Relaxed structures from a DFT study of these cases:
- an As vacancy with added 2 H near the interface of Al2O3 on cation-terminated In0.5Ga0.5As(001)
- an As vacancy near the interface of Al2O3 on cation-terminated In0.5Ga0.5As(001)

They can include metastable forms and reference structures, such as a clean host or a free molecule. Learned potentials proposed many of the starting structures, and made any amorphous part.

A periodic cell (Al58As47Ga28H4In28O98, net moment 1 μB), relaxed in r2SCAN:
263
Lattice="11.849 0 0 0 11.7451 0 0.4268 0.5867 31.418" pbc="T T T"
In 0.467 0.132 0.049
In 6.524 5.639 0.018
Ga 9.098 3.15 0.102
O 7.873 10.6 0.131
Ga 2.659 3.341 0.253
In 11.442 6.599 0.271
In 6.135 0.071 0.46
Ga 2.903 9.184 0.844
Ga 8.976 9.282 0.848
As 4.376 4.768 1.529
As 7.643 1.83 1.66
As 10.247 4.729 1.671
As 7.522 7.487 1.748
As 1.667 1.691 1.829
As 1.542 7.492 1.833
As 10.542 10.801 1.881
As 4.411 10.648 2.003
In 11.884 3.236 3.138
In 5.914 3.286 3.086
Ga 9.012 0.384 3.23
Ga 3.092 6.111 3.204
Ga 8.87 6.097 3.251
In 5.985 8.983 3.291
In 0.069 9.136 3.32
Ga 2.994 0.367 3.397
As 1.667 4.668 4.648
As 7.617 10.567 4.635
As 4.444 1.82 4.725
As 10.289 1.861 4.731
As 7.504 4.655 4.702
As 10.278 7.6 4.684
As 4.318 7.621 4.75
As 1.668 10.572 4.801
In 11.916 6.157 6.14
Ga 8.936 9.101 6.145
In 6.014 0.268 6.152
In 11.869 0.331 6.18
Ga 3.017 3.243 6.165
Ga 8.897 3.254 6.201
In 5.956 6.157 6.187
Ga 3.003 9.11 6.248
As 1.646 1.789 7.639
As 10.288 4.718 7.639
As 7.556 7.658 7.632
As 10.277 10.575 7.63
As 7.557 1.763 7.666
As 4.355 4.696 7.656
As 1.615 7.636 7.669
As 4.387 10.591 7.663
Ga 3 0.32 9.113
Ga 8.93 0.294 9.116
In 5.948 3.233 9.138
In 11.877 3.237 9.116
Ga 2.986 6.155 9.106
Ga 8.923 6.192 9.1
In 5.954 9.1 9.133
In 11.855 9.119 9.13
As 4.342 1.781 10.62
As 10.295 1.761 10.594
As 1.616 4.72 10.588
As 7.547 4.738 10.583
As 4.349 7.595 10.579
As 10.289 7.614 10.604
As 1.592 10.63 10.577
As 7.553 10.579 10.577
Ga 8.938 3.274 12.023
Ga 2.939 9.082 11.952
Ga 8.893 9.085 12.025
In 5.997 0.335 12.06
In 11.888 0.348 12.142
Ga 2.95 3.256 12.065
In 5.942 6.167 12.117
In 11.887 6.15 12.111
As 4.316 10.53 13.357
As 7.588 1.853 13.503
As 10.242 10.541 13.483
As 1.58 1.913 13.636
As 4.3 4.68 13.595
As 10.291 4.675 13.575
As 7.567 7.633 13.555
As 1.572 7.724 13.551
Ga 2.971 11.982 14.79
Ga 8.946 0.326 14.911
Ga 3.049 6.331 14.938
In 5.949 9.207 14.888
In 5.946 3.226 15.047
Ga 8.994 6.189 15.061
In 11.636 8.996 15.074
In 11.75 3.267 15.269
As 1.554 10.58 16.219
As 4.592 1.323 16.27
As 7.447 10.774 16.319
H 0.605 4.521 16.433
As 4.519 7.606 16.421
As 7.68 4.536 16.512
As 10.36 1.481 16.59
As 10.366 7.416 16.72
H 2.881 4.105 17.197
Ga 2.867 9.003 17.511
Ga 8.771 9.103 17.46
Ga 3.305 2.595 17.759
In 1.834 5.591 17.836
In 6.481 6.439 17.766
Ga 8.893 2.797 18.03
In 0.516 0.337 18.08
O 1.567 7.688 18.114
In 6.147 12.08 18.326
O 7.384 8.171 18.39
O 1.701 2.038 18.572
O 7.86 1.489 18.962
O 4.538 3.219 19.004
H 9.623 3.713 19.044
O 3.041 9.993 18.989
O 8.764 10.172 19.111
O 3.454 5.902 19.42
O 4.372 0.696 19.597
O 0.911 4.625 19.581
Al 0.919 8.258 19.625
O 5.837 10.304 19.723
Al 4.727 4.752 19.788
O 6.135 5.827 19.778
O 11.34 9.237 19.784
Al 7.278 9.3 19.76
Al 1.246 2.931 20.023
O 11.708 11.69 20.002
Al 10.188 10.651 20.118
Al 4.101 10.757 20.112
Al 4.463 2.188 20.631
O 11.863 7.039 20.603
Al 8.06 1.461 20.773
O 11.556 2.518 20.77
O 2.283 8.246 20.807
Al 3.177 6.772 20.92
O 6.331 2.167 20.963
O 9.636 0.529 21.109
O 2.684 2.91 21.06
Al 0.525 5.48 21.086
O 7.244 8.212 21.2
Al 6.27 6.706 21.343
O 4.833 4.014 21.4
Al 10.938 8.396 21.418
O 8.615 3.1 21.505
O 9.571 9.642 21.489
Al 11.488 0.846 21.626
O 3.245 10.576 21.754
Al 10.356 3.276 21.889
Al 6.782 3.672 21.942
O 2.185 5.608 21.867
O 4.604 6.915 21.916
O 7.413 11.902 21.943
O 11.017 4.918 22.103
O 4.359 1.135 22.204
Al 2.184 9.215 22.321
O 1.314 0.917 22.374
Al 3.126 4.069 22.413
O 6.995 5.438 22.351
O 9.868 7.408 22.475
Al 8.471 8.591 22.538
O 0.368 9.095 22.483
Al 6.047 1.06 22.638
Al 9.042 11.469 22.804
Al 2.909 12.024 22.843
O 10.916 11.466 23.043
O 11.075 2.329 23.207
O 6.571 2.691 23.392
Al 10.347 6.003 23.403
O 2.886 8.084 23.539
O 1.658 3.753 23.579
O 4.193 4.764 23.681
O 8.57 9.977 23.723
Al 1.118 2.057 23.774
Al 3.827 6.562 23.786
Al 11.883 10.258 23.809
O 8.893 1.173 23.939
O 7.606 7.698 23.855
Al 7.366 5.985 24.024
O 1.872 10.365 24.004
O 9.027 5.171 24.2
O 2.844 1.285 24.354
O 11.784 6.352 24.39
O 6.232 12.194 24.396
Al 7.393 1.764 24.618
Al 1.218 5.106 24.704
O 5.285 6.814 24.727
Al 10.369 1.679 24.87
Al 2.444 8.978 25.013
Al 8.195 8.943 25.13
O 12.142 1.457 25.212
Al 5.094 4.681 25.222
O 6.862 4.81 25.236
O 2.655 5.96 25.221
O 11.068 9.566 25.209
O 6.382 9.548 25.412
O 9.497 7.582 25.559
Al 8.597 4.144 25.694
Al 11.431 7.774 25.667
O 10.29 3.362 25.754
Al 3.734 1.48 25.878
Al 5.424 8.157 25.887
Al 6.113 11.226 25.874
O 4.671 3.047 25.95
O 7.879 2.533 26.075
O 1.284 8.323 26.142
O 3.754 8.775 26.153
O 9.79 0.506 26.264
O 1.075 4.313 26.289
O 4.609 11.823 26.55
O 8.627 9.714 26.71
Al 10.325 10.513 26.683
Al 0.775 1.063 26.83
O 4.569 5.377 26.887
Al 2.655 5.126 26.999
O 11.184 6.583 27.029
O 12.131 11.186 27.044
O 2.429 1.512 27.117
Al 11.458 3.68 27.075
Al 9.418 6.662 27.056
O 6.616 7.476 27.069
O 8.783 5.042 27.242
O 6.981 12.067 27.215
Al 8.503 1.278 27.364
Al 2.627 8.127 27.544
Al 4.892 3.681 27.718
O 11.582 2.084 27.855
O 1.953 6.482 27.95
Al 7.664 8.841 28.042
Al 5.635 6.342 28.11
O 3.139 3.836 28.195
O 10.854 9.463 28.206
O 6.314 4.622 28.445
Al 12.148 6.228 28.433
O 4.201 7.594 28.351
O 6.094 9.713 28.447
Al 5.439 12.136 28.357
O 4.941 2.118 28.468
O 8.867 2.673 28.535
O 8.897 7.465 28.472
Al 0.388 10.439 28.609
Al 8.057 4.225 28.708
O 11.785 4.515 28.669
O 1.988 9.547 28.652
Al 3.106 1.983 28.754
O 9.254 12.057 28.821
O 3.735 11.926 29.147
Al 10.563 1.448 29.213
Al 5.205 8.573 29.418
Al 10.023 8.486 29.461
O 8.468 9.508 29.524
O 6.182 7.111 29.739
O 11.47 7.2 29.671
Al 3.041 10.49 29.744
O 11.767 11.799 29.702
Al 8.087 11.166 29.785
O 6.534 12.043 29.832
O 1.741 2.162 29.911
Al 0.652 3.561 30.017
O 8.338 4.756 30.427
O 10.906 2.703 30.565
O 4.182 9.384 30.571
H 4.127 3.283 30.699
O 1.491 4.686 31.066
O 10.466 8.808 31.189
O 2.134 10.788 31.222

A periodic cell (Al58As47Ga28H4In28O98, net moment 1 μB), relaxed in r2SCAN:
263
Lattice="11.849 0 0 0 11.7451 0 0.4268 0.5867 31.418" pbc="T T T"
In 6.532 5.642 0.02
In 0.481 0.123 0.064
Ga 9.104 3.15 0.105
O 7.885 10.6 0.144
Ga 2.679 3.328 0.254
In 11.445 6.605 0.276
In 6.142 0.068 0.473
Ga 2.914 9.173 0.845
Ga 8.987 9.28 0.86
As 4.397 4.753 1.516
As 7.66 1.824 1.657
As 10.265 4.72 1.665
As 7.54 7.475 1.748
As 1.692 1.678 1.829
As 1.557 7.476 1.826
As 10.563 10.789 1.882
As 4.423 10.63 2.003
In 0.054 3.223 3.128
In 5.932 3.275 3.081
Ga 9.032 0.373 3.22
Ga 3.112 6.091 3.186
Ga 8.889 6.081 3.248
In 6.001 8.966 3.287
In 0.09 9.121 3.318
Ga 3.012 0.35 3.399
As 1.696 4.649 4.627
As 7.644 10.546 4.612
As 4.471 1.801 4.716
As 10.313 1.841 4.714
As 7.528 4.634 4.695
As 4.338 7.591 4.731
As 10.302 7.579 4.673
As 1.691 10.549 4.796
In 6.047 0.242 6.131
Ga 3.041 3.225 6.146
In 0.102 6.135 6.118
Ga 8.957 9.08 6.128
In 11.888 0.31 6.167
Ga 8.924 3.227 6.187
In 5.977 6.136 6.174
Ga 3.028 9.074 6.23
As 7.593 1.726 7.646
As 1.671 1.77 7.61
As 4.381 4.668 7.638
As 10.333 4.685 7.605
As 7.58 7.636 7.607
As 4.428 10.548 7.623
As 10.3 10.549 7.612
As 1.645 7.605 7.656
Ga 3.042 0.287 9.044
Ga 8.97 6.163 9.044
Ga 8.96 0.259 9.109
In 5.977 3.193 9.106
In 11.905 3.206 9.104
Ga 3.022 6.127 9.094
In 5.979 9.066 9.121
In 11.88 9.092 9.107
As 7.614 4.69 10.506
As 1.634 10.625 10.508
As 4.38 1.712 10.565
As 10.331 1.722 10.588
As 1.655 4.675 10.575
As 4.38 7.563 10.568
As 10.313 7.576 10.563
As 7.58 10.544 10.571
Ga 2.934 9.074 11.904
Ga 2.994 3.17 12.012
Ga 8.957 3.237 11.996
In 6.016 6.093 12.041
Ga 8.928 9.038 12.002
In 6.019 0.298 12.053
In 11.962 0.318 12.111
In 11.909 6.114 12.073
As 4.336 10.487 13.342
As 10.327 10.486 13.428
As 7.601 1.824 13.504
As 4.42 4.548 13.48
As 10.312 4.636 13.537
As 7.603 7.572 13.521
As 1.567 7.729 13.482
As 1.639 1.865 13.646
Ga 3.618 6.699 14.281
Ga 9.035 0.293 14.802
Ga 2.997 11.898 14.812
In 5.922 9.085 14.859
Ga 9.036 6.157 15.034
In 5.985 3.209 15.091
In 11.66 8.952 15.079
In 11.809 3.275 15.218
As 7.612 10.604 16.14
As 4.659 1.248 16.299
As 1.549 10.551 16.271
H 0.541 4.47 16.406
As 4.506 7.514 16.427
As 10.353 1.504 16.516
As 7.711 4.543 16.533
As 10.419 7.332 16.729
H 2.921 4.716 16.904
Ga 2.883 8.945 17.506
Ga 8.829 9.019 17.481
In 6.492 6.439 17.792
In 0.403 0.38 18.043
Ga 8.937 2.825 18.005
In 1.942 5.545 18.029
O 1.576 7.618 18.144
In 6.478 11.928 18.073
Ga 3.479 1.902 18.189
O 7.373 8.198 18.416
O 1.665 2.032 18.603
O 7.91 1.498 18.945
O 4.44 3.244 19.047
H 9.706 3.687 19.037
O 3.193 9.918 18.968
O 8.765 10.2 19.083
O 3.483 5.941 19.535
O 4.077 0.802 19.642
Al 0.896 8.218 19.631
O 0.918 4.62 19.666
O 5.899 10.495 19.692
Al 4.729 4.754 19.825
O 6.15 5.814 19.811
O 11.33 9.218 19.781
Al 7.275 9.353 19.766
O 11.699 11.679 19.999
Al 1.246 2.921 20.073
Al 10.185 10.648 20.116
Al 4.107 10.817 20.092
O 11.847 7.027 20.635
Al 4.45 2.242 20.736
Al 8.05 1.46 20.764
O 11.544 2.511 20.792
O 2.256 8.263 20.819
O 6.322 2.168 20.959
Al 3.179 6.816 21.007
O 9.628 0.529 21.111
O 2.666 2.931 21.14
Al 0.524 5.486 21.159
O 7.205 8.258 21.205
O 4.836 4.018 21.446
Al 6.271 6.72 21.365
Al 10.927 8.397 21.429
O 8.608 3.101 21.506
O 9.553 9.634 21.472
Al 11.481 0.836 21.621
O 3.248 10.588 21.742
Al 10.347 3.274 21.912
O 2.179 5.644 21.94
Al 6.796 3.677 21.954
O 4.62 6.938 21.972
O 7.417 11.906 21.952
O 11.001 4.918 22.143
O 4.379 1.115 22.227
Al 2.172 9.24 22.325
O 1.306 0.919 22.38
O 6.996 5.447 22.371
Al 3.103 4.099 22.472
O 9.852 7.416 22.484
Al 8.457 8.605 22.541
O 0.354 9.106 22.492
Al 6.063 1.052 22.663
Al 9.04 11.486 22.814
Al 2.902 12.025 22.851
O 10.909 11.468 23.039
O 11.072 2.339 23.232
O 6.577 2.69 23.399
Al 10.326 6.018 23.43
O 2.879 8.098 23.542
O 1.641 3.768 23.616
O 4.188 4.777 23.72
O 8.574 9.988 23.724
Al 1.106 2.063 23.783
Al 3.828 6.581 23.831
Al 11.875 10.269 23.816
O 7.602 7.712 23.859
O 8.896 1.184 23.951
O 1.871 10.381 23.997
Al 7.338 6.003 24.052
O 9.01 5.187 24.225
O 2.843 1.296 24.356
O 11.775 6.37 24.402
O 6.246 12.196 24.413
Al 7.399 1.773 24.637
Al 1.206 5.127 24.733
O 5.298 6.832 24.749
Al 10.368 1.692 24.892
Al 2.441 8.995 25.016
Al 8.197 8.954 25.136
O 12.142 1.455 25.223
Al 5.096 4.662 25.247
O 2.645 5.984 25.243
O 11.066 9.58 25.217
O 6.855 4.808 25.254
O 6.388 9.557 25.421
O 9.498 7.592 25.564
Al 8.596 4.154 25.711
Al 11.43 7.789 25.679
O 10.293 3.374 25.77
Al 3.733 1.475 25.887
Al 5.427 8.173 25.912
Al 6.121 11.231 25.892
O 4.676 3.036 25.966
O 7.883 2.541 26.089
O 1.282 8.338 26.147
O 3.753 8.791 26.153
O 9.79 0.516 26.278
O 1.074 4.326 26.312
O 4.611 11.822 26.555
O 8.63 9.725 26.715
Al 10.325 10.524 26.695
Al 0.778 1.066 26.841
O 4.568 5.371 26.895
Al 2.657 5.13 27.021
O 11.185 6.591 27.036
O 2.432 1.512 27.125
Al 11.457 3.685 27.095
Al 9.419 6.671 27.063
O 6.629 7.478 27.075
O 12.133 11.19 27.053
O 6.985 12.076 27.228
O 8.782 5.053 27.255
Al 8.506 1.288 27.384
Al 2.628 8.133 27.544
Al 4.893 3.678 27.736
O 11.584 2.086 27.865
O 1.954 6.491 27.962
Al 7.669 8.849 28.047
Al 5.644 6.342 28.112
O 3.14 3.835 28.207
O 10.855 9.466 28.209
O 4.211 7.597 28.335
Al 12.148 6.232 28.443
O 6.091 9.717 28.436
Al 5.446 12.133 28.373
O 4.945 2.115 28.482
O 8.86 2.681 28.545
O 6.314 4.624 28.454
O 8.9 7.474 28.478
Al 0.393 10.435 28.615
Al 8.058 4.232 28.721
O 11.786 4.52 28.686
O 1.993 9.546 28.653
Al 3.11 1.978 28.767
O 9.264 12.064 28.834
Al 10.585 1.437 29.231
O 3.739 11.922 29.154
Al 5.21 8.574 29.413
Al 10.026 8.491 29.468
O 8.468 9.516 29.529
O 6.185 7.114 29.738
O 11.47 7.206 29.675
Al 3.045 10.486 29.749
O 11.779 11.793 29.71
Al 8.1 11.172 29.803
O 6.541 12.036 29.843
O 1.74 2.154 29.914
Al 0.66 3.559 30.03
O 8.345 4.764 30.433
O 10.916 2.699 30.571
O 4.187 9.378 30.566
H 4.133 3.258 30.693
O 1.512 4.677 31.072
O 10.474 8.815 31.191
O 2.142 10.777 31.227

A periodic cell (Al58As47Ga28H4In28O98, charge +1), relaxed in r2SCAN:
263
Lattice="11.849 0 0 0 11.7451 0 0.4268 0.5867 31.418" pbc="T T T"
In 6.536 5.637 0.013
In 0.483 0.119 0.052
Ga 9.108 3.145 0.102
O 7.89 10.597 0.138
Ga 2.67 3.336 0.248
In 11.455 6.597 0.273
In 6.149 0.066 0.462
Ga 2.92 9.173 0.844
Ga 8.994 9.279 0.851
As 4.389 4.768 1.521
As 7.656 1.827 1.659
As 10.261 4.725 1.668
As 7.537 7.484 1.745
As 1.685 1.687 1.826
As 1.557 7.484 1.835
As 10.559 10.801 1.881
As 4.423 10.643 2
In 0.054 3.236 3.126
In 5.929 3.289 3.073
Ga 9.03 0.387 3.222
Ga 3.114 6.109 3.195
Ga 8.887 6.096 3.243
In 6.003 8.983 3.281
In 0.089 9.137 3.312
Ga 3.012 0.368 3.391
As 1.689 4.668 4.639
As 7.636 10.569 4.625
As 4.463 1.826 4.717
As 10.307 1.865 4.723
As 7.521 4.655 4.694
As 4.336 7.622 4.743
As 10.296 7.604 4.675
As 1.686 10.573 4.795
In 6.039 0.278 6.131
In 0.093 6.165 6.116
Ga 8.959 9.109 6.129
In 11.887 0.335 6.161
Ga 3.039 3.248 6.15
Ga 8.915 3.26 6.185
In 5.98 6.164 6.169
Ga 3.025 9.114 6.232
As 1.666 1.793 7.622
As 4.379 4.705 7.644
As 10.315 4.728 7.616
As 7.58 7.666 7.617
As 4.41 10.6 7.641
As 10.295 10.587 7.622
As 7.58 1.767 7.656
As 1.634 7.647 7.659
Ga 3.025 0.327 9.078
Ga 8.951 0.305 9.105
In 5.97 3.238 9.115
In 11.892 3.24 9.085
Ga 3.013 6.171 9.079
Ga 8.962 6.208 9.066
In 5.986 9.121 9.103
In 11.874 9.133 9.112
As 7.603 4.735 10.544
As 4.369 1.772 10.595
As 10.321 1.775 10.587
As 1.636 4.726 10.555
As 4.375 7.623 10.55
As 10.304 7.636 10.593
As 7.576 10.591 10.572
As 1.606 10.662 10.556
Ga 2.971 9.133 11.903
Ga 2.956 3.241 11.999
Ga 8.971 3.282 12.017
In 6.028 6.204 12.025
Ga 8.915 9.108 12.022
In 6.021 0.344 12.052
In 11.91 0.373 12.139
In 11.907 6.156 12.06
As 4.329 10.551 13.361
As 7.612 1.867 13.499
As 4.403 4.644 13.464
As 1.576 7.771 13.491
As 10.274 10.557 13.485
As 1.61 1.943 13.643
As 10.314 4.72 13.569
As 7.58 7.657 13.552
Ga 3.332 6.495 14.53
Ga 2.982 11.995 14.799
Ga 8.964 0.343 14.906
In 5.943 9.206 14.895
In 5.992 3.254 15.05
Ga 9.01 6.226 15.054
In 11.65 9.024 15.102
In 11.779 3.331 15.255
As 4.594 1.377 16.266
As 1.575 10.589 16.253
As 7.434 10.801 16.316
As 4.485 7.506 16.394
As 7.722 4.553 16.512
H 0.659 4.667 16.468
As 10.383 1.541 16.587
As 10.361 7.44 16.732
H 2.899 4.217 17.246
Ga 2.863 8.943 17.489
Ga 8.752 9.122 17.455
Ga 3.309 2.586 17.8
In 6.51 6.423 17.783
In 1.783 5.506 18.014
In 0.487 0.365 18.081
Ga 8.903 2.811 18.061
O 1.56 7.6 18.108
In 6.145 0.355 18.341
O 7.342 8.199 18.372
O 1.679 2.083 18.573
O 7.872 1.494 18.968
O 4.531 3.228 19.02
O 3.15 9.891 18.966
H 9.619 3.74 19.071
O 8.772 10.168 19.102
O 3.432 5.882 19.47
O 4.331 0.698 19.578
Al 0.905 8.207 19.622
O 0.868 4.585 19.676
O 5.87 10.354 19.745
Al 4.725 4.749 19.825
O 6.126 5.828 19.784
O 11.353 9.216 19.779
Al 7.284 9.309 19.771
O 11.71 11.68 20.001
Al 1.231 2.892 20.084
Al 10.195 10.632 20.122
Al 4.112 10.746 20.108
O 11.85 7.005 20.609
Al 4.459 2.17 20.653
Al 8.057 1.446 20.788
O 11.53 2.491 20.794
O 2.263 8.226 20.804
O 6.325 2.151 20.963
Al 3.167 6.766 20.966
O 9.631 0.504 21.113
O 2.687 2.89 21.083
Al 0.508 5.468 21.172
O 7.242 8.204 21.196
O 4.83 3.994 21.423
Al 6.273 6.699 21.359
Al 10.935 8.374 21.424
O 8.606 3.081 21.524
O 9.568 9.609 21.471
Al 11.475 0.826 21.647
O 3.231 10.558 21.732
Al 10.342 3.259 21.926
O 2.179 5.599 21.911
O 4.608 6.898 21.928
Al 6.779 3.654 21.964
O 7.412 11.891 21.957
O 4.359 1.095 22.204
O 10.995 4.899 22.157
Al 2.175 9.201 22.319
O 1.309 0.904 22.377
Al 3.122 4.051 22.443
O 6.982 5.423 22.366
O 9.868 7.393 22.483
Al 8.474 8.575 22.54
O 0.363 9.074 22.488
Al 6.042 1.031 22.659
Al 9.037 11.462 22.821
Al 2.899 11.993 22.85
O 10.912 11.439 23.041
O 11.072 2.301 23.225
O 6.558 2.666 23.405
Al 10.316 6.003 23.449
O 2.888 8.066 23.532
O 1.652 3.734 23.592
O 4.194 4.74 23.704
O 8.58 9.962 23.72
Al 1.117 2.034 23.79
Al 3.831 6.543 23.819
Al 11.88 10.239 23.815
O 7.613 7.689 23.855
O 8.892 1.162 23.951
O 1.879 10.351 23.99
Al 7.309 5.986 24.055
O 8.993 5.168 24.224
O 2.843 1.261 24.358
O 11.781 6.342 24.402
O 6.232 12.172 24.411
Al 7.39 1.746 24.636
Al 1.214 5.096 24.717
O 5.318 6.81 24.711
Al 10.365 1.669 24.894
Al 2.451 8.963 25.009
Al 8.204 8.93 25.133
O 12.141 1.438 25.225
Al 5.09 4.607 25.237
O 2.653 5.953 25.225
O 11.071 9.555 25.217
O 6.845 4.776 25.251
O 6.394 9.534 25.413
O 9.506 7.566 25.556
Al 8.588 4.133 25.706
Al 11.438 7.765 25.678
O 10.29 3.355 25.761
Al 3.729 1.439 25.891
Al 5.437 8.144 25.888
Al 6.117 11.204 25.892
O 4.671 2.998 25.967
O 7.882 2.517 26.087
O 1.291 8.314 26.141
O 3.763 8.752 26.144
O 9.789 0.494 26.275
O 1.08 4.298 26.298
O 4.608 11.79 26.562
O 8.633 9.699 26.714
Al 10.328 10.501 26.695
Al 0.773 1.047 26.845
O 4.569 5.346 26.879
Al 2.658 5.106 27.012
O 11.188 6.571 27.036
O 2.429 1.488 27.129
Al 11.459 3.668 27.085
Al 9.421 6.649 27.059
O 6.626 7.454 27.065
O 12.132 11.17 27.053
O 6.983 12.054 27.224
O 8.78 5.031 27.25
Al 8.503 1.265 27.379
Al 2.633 8.111 27.541
Al 4.893 3.656 27.736
O 11.581 2.073 27.864
O 1.956 6.468 27.952
Al 7.669 8.826 28.046
Al 5.641 6.322 28.104
O 3.14 3.816 28.204
O 10.856 9.448 28.212
O 4.208 7.573 28.342
Al 12.152 6.216 28.441
O 6.094 9.696 28.436
Al 5.442 12.112 28.37
O 4.944 2.095 28.486
O 8.864 2.661 28.547
O 6.312 4.605 28.452
O 8.902 7.454 28.474
Al 0.392 10.421 28.617
Al 8.058 4.213 28.717
O 11.789 4.504 28.676
O 1.993 9.527 28.652
Al 3.109 1.959 28.765
O 9.262 12.043 28.829
Al 10.57 1.432 29.225
O 3.736 11.906 29.157
Al 5.209 8.556 29.412
Al 10.027 8.473 29.467
O 8.467 9.492 29.533
O 6.19 7.097 29.732
O 11.473 7.188 29.677
Al 3.043 10.467 29.747
O 11.775 11.785 29.708
Al 8.097 11.151 29.795
O 6.539 12.018 29.841
O 1.746 2.149 29.921
Al 0.658 3.55 30.023
O 8.344 4.751 30.432
O 10.913 2.693 30.572
O 4.188 9.363 30.569
H 4.141 3.283 30.697
O 1.499 4.678 31.067
O 10.481 8.805 31.191
O 2.141 10.769 31.227
